Computed values

hexagonal strontium nickel zinc phosphide Sr2NiZn2P3 (P6_3/mmc, no. 194) by r²SCAN -> magnetic moment 0.03 μB per atom